Simulation summary

crystal & symmetry & theory & result \\
\hline
C10H17Cl4N3V & P-1 & r²SCAN+rVV10 & dNN(N–H) 1.02 Å; dNN(H–C) 1.08 Å; dNN(N–C) 1.35 Å; NN C–C separation 1.38 Å; dNN(N–V) 1.66 Å; dNN(C–Cl) 1.73 Å \\
V8Al7 & P42/mnm & r2SCAN & ρλ product along the least favorable axis 42.9 ×10⁻¹⁶ Ω m² \\
Li4HfGeO6 & C2 & r2SCAN & E_form -2.52 eV/atom \\
In4Se3 & No. 58 & r²SCAN+rVV10 & 11 component of the elastic stiffness tensor in Voigt notation 66.4 GPa; 12 component of the elastic stiffness tensor in Voigt notation 19.0 GPa; 13 component of the elastic stiffness tensor in Voigt notation 20.8 GPa; 22 component of the elastic stiffness tensor in Voigt notation 39.7 GPa; 23 component of the elastic stiffness tensor in Voigt notation 31.4 GPa; 33 component of the elastic stiffness tensor in Voigt notation 67.9 GPa \\
TlMo2O2Cl7 & No. 59 & r²SCAN+U+rVV10 & mean Tl Bader volume 30.2 Å3; mean Mo Bader volume 11.5 Å3; mean O Bader volume 16.4 Å3; mean Cl Bader volume 28.4 Å3 \\
Sc2CuGe & No. 11 & r2SCAN & dNN(Cu–Ge) 2.53 Å; dNN(Sc–Cu) 2.74 Å \\
RbCuHfTe3 & No. 11 & r²SCAN+rVV10 & occupied Te 5s band center relative to the valence band maximum -11.47 eV; Te 5p orbital occupancy per atom 4.7; occupied Te 5p band center relative to the valence band maximum -3.02 eV \\
Ag2SeCl & No. 14 & r2SCAN & mean Ag Bader volume 20.2 Å3; mean Se Bader volume 24.4 Å3; mean Cl Bader volume 24.8 Å3 \\